crystal	symmetry	system	method	remark	result
adsorbate-free Ru(0001)	-	band of the C-H stretch of CH2 bonded to three Ru (the lower in wavenumber of 2 such; one mode per cell) at the reacting site after the step Me* → CH2* + H* (earlier: Me is adsorbed alone), in-plane cell area of 1.0 nm²	rev-vdW-DF2	the product may have lower forms	average bond length for the stretching mode 1.215 Å
bare (-111) surface of the monoclinic polymorph of ZrO$_{2}$	-	ordered monolayer of the carboxylic acid C12H25NO2 (R-COOH → RCOO* + H*, R = 11-aminoundecyl, H* on a surface anion)	r²SCAN+rVV10 on rev-vdW-DF2 geometries	this kind of calculation missed its lab check	coverage Γ with the lowest energy per adsorbed molecule (2.25 or 4.51) 2.25 molecules/nm²
ordered Mg$_{0.5}$Zn$_{0.5}$O	#26	Zn-site Ir, alloy with an ordered atomic arrangement	HSE	-	no-phonon line energy for electron trapping by the defect in charge state +2 2.16 eV; lattice relaxation energy for electron capture by the +2 charge state 1.13 eV; ⟨ħω⟩ (e⁻ capture, initial q = +2) 77 meV; S (Huang–Rhys, lower bound) for e⁻ capture at q = +2 14.7; classical NMP barrier (e⁻ capture, initial charge state +2) 0.23 eV; emission peak energy for radiative electron capture in charge state +2 1.03 eV
Aurivillius-phase strontium bismuth tantalum oxide	#36	Bi-site Ru	HSE	-	no-phonon line energy for electron trapping by the defect in charge state +2 2.04 eV; lattice relaxation energy for electron capture by the +2 charge state 0.82 eV; ⟨ħω⟩ (e⁻ capture, initial q = +2) 74 meV; classical NMP barrier (e⁻ capture, initial charge state +2) 0.46 eV; emission peak energy for radiative electron capture in charge state +2 1.22 eV; PL band width W(300 K) for electron capture by the +2 state 0.61 eV
an extra O atom in amorphous W50Si20N30	-	in one cell, at the most stable site, with nearby atoms Si 1.65, W 2.00, W 2.15 Å away, without zero-point energy	RPBE on rescaled r²SCAN geometries	not checked against measurements; a learned potential made the glass	lowest site solution energy per atom referenced to gaseous O$_{2}$ in its triplet state -2.67 eV
aluminium arsenide	#216	Be on Al's site at the As core of the 90° Shockley partial, Burgers vector 1/6⟨112⟩, line along ⟨110⟩, glide plane (111), core structure: glide set, with the double-period reconstruction, one defect per 16.1 Å of line	r²SCAN	-	d$_{NN}$(Be), bulk, q = -1 2.31 Å; Löwdin charge of Be in the bulk, charge state -1 1.38 e
gallium zinc oxide (amorphous, 5 Ga per 1 Zn)	-	O atom (bonded to 3 Ga and 1 Zn; 3.32 Å from the defect) at interstitial H (charge -1; as a hydroxyl; nearest metals Ga at 2.4 Å, Zn at 2.5 Å, Zn at 2.5 Å, Ga at 2.6 Å and Ga at 2.7 Å)	LAK on r²SCAN geometries	such values missed their lab check; a learned potential made the glass; metals trap two of the electrons; includes a lasting rearrangement of the glass	electric quadrupole coupling constant C_Q of the O-17 nucleus -3.47 MHz
Cu diffusion along the coincidence interface of Rh(111) with O-terminated α-quartz SiO2(0001)	-	matched at 13:4 surface cells, rotated by 13.9°, SiO2 strained by -1.5% and -1.5%	r²SCAN	this method missed its lab check; an idealized interface	E$_{seg}$ relative to the most stable bulk Rh site (negative = bound) -0.55 eV
SiO$_{2}$/4H-SiC(11-20)	-	Si atom (bonded to 1 O at 1.83 Å and 3 C at 1.85 to 1.86 Å; 1.9 Å from the defect's centre; 2.3 Å into the 4H-SiC from the interface) at a C vacancy (charge +1; spin moment 1 μB; 2.2 Å into the 4H-SiC from the interface) in a stack	HSE	one small model of the interface; atoms move off their sites	ground-state intrinsic atomic orbital (IAO) charge on the silicon atom 1.19 e
OH on Mo(321) at an initial Cp coverage of 2.4 nm⁻²	-	in-plane cell area 1.67 nm²	rev-vdW-DF2	the layer rearranges into a lower form than its reference	net adsorbate charge (Bader partitioning of the electron density) -0.63 e; Δφ on adsorption 0.02 eV; harmonic ν$_{max}$ of the adsorbate 3595 cm⁻¹
4H-carborundum	#186	F interstitial adjacent to C-site Cl, 4H polytype, charge -1, spin 1/2, on the hexagonal site of C, about C1 symmetry, nucleus: Cl with 3 Si at 2.03 to 2.53 Å and 1 F at 2.20 Å, part of the defect, 2.53 Å from the atom with the most spin	r²SCAN on HSE06 geometries	the isotropic part lacks core polarization; in a test radical the isotropic part was over 25% off the all-electron value	isotropic part of the ³⁵Cl hyperfine interaction 21.0 MHz; ³⁵Cl dipolar hyperfine constant T (A∥ = a$_{iso}$ + 2T) 2.33 MHz
tantalum trialuminide	#139	D0_22, (001)[010] shear superposed on 8 GPa hydrostatic pressure, other stresses relaxed, stress and strain counted from the hydrostatically loaded cell	RPBE	past the first instability in r2SCAN	shear stress (true) at 24.5% applied shear strain 19.5 GPa; shear stress (true) at 28% applied shear strain 20.0 GPa; shear stress (true) at 31.5% applied shear strain 19.3 GPa
the reaction SiH3CH3* → SiH2CH3* + H* on Si-terminated tetragonal MoSi2(112) precovered with 4.0 PF3 per nm²	-	1.24 nm² cell	harmonic transition-state theory on rev-vdW-DF2	this method missed its lab check on clean surfaces' barriers; the surface itself rearranges; the layer rearranges into a lower form than its reference; the layer has a lower arrangement that the search missed; counts from the reactant's rearranged layer; the top may be too high, as its layer is in a higher form than the reactant's; the search may have missed a lower arrangement of the layer; only an estimate, as no saddle converged	log10(k$_{1}$/s⁻¹), forward step, T = 200 °C 2.3; log10(k$_{1}$/s⁻¹), forward step, T = 300 °C 4.0; log10(k$_{1}$/s⁻¹), forward step, T = 400 °C 5.2
SiH$_{3}$N(CH$_{3}$)$_{2}$ adsorbed on a PtSi(011) slab (axes b < a < c), Si-terminated and precovered with 6.3 Cl per nm²	-	in-plane cell area 1.58 nm²	RPBE//rev-vdW-DF2	the same calculation in rev-vdW-DF2 missed its lab check on clean surfaces	adsorption energy E$_{ads}$ (negative = bound) 0.30 eV
I-adsorbed InP(110) (θ = 1.4 I/nm², initially adsorbate-free surface)	-	removal of one surface atom as InI(g), surface area of 1.47 nm² per cell	HSE06//r²SCAN+rVV10	not checked against measurements; an upper bound	lowest removal energy found among the sites, with any ligands supplied by the surface 2.36 eV
gas-phase protonolysis TS for MoI$_{4}$ + H$_{2}$O$_{2}$ → Mo(OOH)I$_{3}$ + HI	-	reaction in the triplet state	ωB97X-D3(BJ)	-	forming H–I bond length 1.74 Å; Mayer bond order of the forming H-I bond 0.71
ferroelectric lithium metaniobate	#161	Pt interstitial	r²SCAN with HSE06 band edges	a lower state may be missing; a further charge may be stable	lowest value of q among the stable charge states -2 e
W(110) with an adatom	-	reaction W(CO)3* + CO(g) → W(CO)4* at the added W atom (originally bonded to 4 W), 1.77 nm² cell	r²SCAN+rVV10	not checked against measurements; a state may be metastable	ligand-uptake reaction energy -1.72 eV
the reaction AlH(dmap)* → Al(dmap)* + H* on Al/Cu-terminated η2-CuAl(001) (axes b < c < a)	-	dmap: 1-dimethylamino-2-propoxide	harmonic transition-state theory on RPBE//rev-vdW-DF2	-	log10(k$_{1}$/s⁻¹), forward step, T = 200 °C 6.7; log10(k$_{1}$/s⁻¹), forward step, T = 300 °C 7.9; log10(k$_{1}$/s⁻¹), forward step, T = 400 °C 8.7; log10 of the reverse rate coefficient in s⁻¹ per surface site at 300 °C, for unit coverages of the reacting species 9.2
amorphous In-Ga-Zn-O (In:Ga:Zn = 2:1:3)	-	Zn atom (bonded to 5 O; 3.38 Å from the defect) at an O vacancy holding one H (charge +1; as H on metal; the missing O was bonded to 1 In and 2 Zn; nearest metals Zn at 1.8 Å, In at 2.0 Å, Zn at 2.6 Å, Zn at 3.4 Å and Zn at 3.4 Å)	r²SCAN	not checked against measurements; a learned potential made the glass; without the cell's charged background, about 0.2 eV higher per unit of positive charge; with the core hole its sign may differ	initial-state zinc 1s core-electron binding energy minus its mean value in the film without defects -0.22 eV; Zn 1s BE shift (initial state only, same atom, defective minus pristine) 0.04 eV
diamond cubic elemental silicon	#227	Li interstitial adjacent to a substitutional Zn impurity, charge 0, spin 1/2, about C1 symmetry, nucleus: Zn with 4 Si at 2.31 to 2.50 Å and 1 Li at 2.38 Å, part of the defect, 2.5 Å from the atom with the most spin	DD-PBE0 on HSE06 geometries	probably depends on the cell's size; the isotropic part lacks core polarization	isotropic hyperfine coupling constant of ⁶⁷Zn -7.10 MHz; ⁶⁷Zn anisotropic hyperfine constant b (A∥ = a + 2b) 6.07 MHz
bare Ir(111)	-	F atom (bonded to Ta; 3.1 Å above the adsorbate-free surface's top heavy atom; one of 2 alike) of intact adsorbed TaF5, coverage 0.98 per nm²	r²SCAN+rVV10	-	d_F-Ta 1.86 Å
individual Re atom on the (111) surface of Pt	-	unreacted with the surface	r²SCAN+rVV10	this method missed its lab check; the program warned about an electronic state	energy released on adsorbing a free atom from vacuum (positive if exothermic) 5.21 eV
gaseous Ru(NH2)2	-	name: diamidoruthenium	binary-encounter-Bethe (BEB) theory on G0W0 levels//ωB97X-D3(BJ)	not checked against measurements; a ground state's spin is unsure	maximum total EI cross section 13.6 Å²; position of the maximum in the electron ionisation cross-section 71 eV
amorphous In-Ga-Zn-O (In:Ga:Zn = 1:2:1)	-	Zn atom (with a share of the trapped electrons; neighbours O at 2.02, 2.06 and 2.14 Å; nearest metal In at 2.59 Å; 3.03 Å from the defect) at an O vacancy holding one H (charge -1; as H on metal; the missing O was bonded to 1 In, 1 Ga and 1 Zn; nearest metals Ga at 1.8 Å, Zn at 2.1 Å, In at 2.6 Å, Zn at 3.0 Å and Ga at 3.2 Å)	LAK on r²SCAN geometries	such values missed their lab check; a learned potential made the glass; it may ionize in a larger cell; metals trap two of the electrons, and in HSE06 such forms are almost never as stable as charge +1	C_Q(⁶⁷Zn) -16.6 MHz; quadrupolar asymmetry parameter η$_{Q}$ 0.79
reduced-density amorphous InGaZnO$_{4}$ (ρ = 4.75 g cm⁻³)	-	O atom (neighbours Zn at 1.96 Å (which has 4 O), In at 2.17 Å (5 O), In at 2.18 Å (6 O), In at 2.27 Å (5 O)), defect-free quenched configuration #8, spectral broadening 1 eV, measured ZnO peak used as the energy calibration standard	r²SCAN with half a core hole	not checked against measurements; a learned potential made the glass	peak absorption cross section at the oxygen K edge (1st peak out of 3) 1.04 Mb; O K-edge XAS peak cross-section (peak 2 of 3) 0.84 Mb; O K-edge absorption cross section at the 3rd of 3 peaks 0.96 Mb
amorphous In-Ga-Zn-O (In:Ga:Zn = 1:4:1)	-	O atom (bonded to 1 In and 2 Ga; 2.84 Å from the defect) at an O vacancy holding one H (charge +1; as H on metal; the missing O was bonded to 1 In and 3 Ga; nearest metals Ga at 1.9 Å, Ga at 2.1 Å, Ga at 2.5 Å, In at 2.5 Å and Ga at 3.2 Å)	LAK on r²SCAN geometries	such values missed their lab check; a learned potential made the glass	electric quadrupole coupling constant C_Q of the O-17 nucleus 5.15 MHz
amorphous In-Ga-Zn oxide (In:Ga:Zn = 5:1:6)	-	Ga atom (neighbours O at 1.82, 1.85, 1.86 and 1.87 Å; nearest metal Zn at 2.94 Å), defect-free, quenched sample 7	r²SCAN ΔSCF	not checked against measurements; a learned potential made the glass	ΔE$_{B}$(Ga 2p) with respect to the pristine-film Ga average -0.08 eV
amorphous In-Ga-Zn-O (In:Ga:Zn = 2:3:1)	-	O atom (bonded to 1 Ga and 3 Zn; 3.12 Å from the defect) at an O vacancy holding one H (charge +1; as H on metal; the missing O was bonded to 2 Ga and 1 Zn; nearest metals Ga at 1.7 Å, Ga at 1.7 Å, Zn at 2.6 Å, Ga at 3.5 Å and Zn at 3.5 Å)	HSE06 on r²SCAN geometries	such values missed their lab check; a learned potential made the glass; includes a lasting rearrangement of the glass	electric quadrupole coupling constant C_Q of the O-17 nucleus 2.76 MHz
m-hafnium(IV) oxide	-	O vacancy adjacent to Hf-site W, charge +2, spin 1, on the O site with 3 Hf at a mean 2.08 Å, about C1 symmetry, nucleus: O with 1 W at 2.17 Å and 3 Hf at 2.17 to 2.23 Å, 2.17 Å from the atom with the most spin	HSE	-	¹⁷O HFC principal value A$_{ii}$ (lowest in magnitude) -0.56 MHz; intermediate-magnitude principal value of the ¹⁷O hyperfine tensor -3.71 MHz; largest-magnitude principal value of the ¹⁷O hyperfine tensor -8.20 MHz; core-polarization contribution to the ¹⁷O isotropic hyperfine coupling constant 1.32 MHz
OH-terminated amorphous SiO$_{2}$ (4.1 OH nm⁻²)	-	band of the O-H stretch of hydrogen-bonded OH bonded to Si (one mode per cell) at the reacting site after the step O-H* + O-HfI3* → (O)2HfI2* + HI (earlier: HfI4 binds at O-H and loses I as HI), in-plane cell area of 1.5 nm²	r²SCAN+rVV10	not checked against measurements; one small patch, and a learned potential made the glass; the product may have lower forms	out-of-plane IR intensity per cell 1.3 km/mol
amorphous Si2N2O with 1.7 NH2, 3.4 OH and 3.4 NH per nm²	-	etch step (*NH)2(*O)SiF + HF(g) → (*NH)2SiF2 + *OH (HF breaking the Si-O back bond), at the Si that starts bonded to F at 1.59, O at 1.64, N at 1.69 and N at 1.71 Å, whose 1.64 Å bond breaks, 1.18 nm² cell	rev-vdW-DF2//r²SCAN+rVV10	not checked against measurements; one patch of a glass that a learned potential made; one site of one small amorphous model; the surface is metastable, as it has a lower form	adsorption energy ΔE$_{ads}$ of the unreacted species (more negative = more strongly bound) -0.93 eV